[DFT (r2SCAN)] 3C-SiC, Y_C, q = +3, Y displaced from the lattice site after relaxation: displacement of Y from the lattice site = 0.99 Å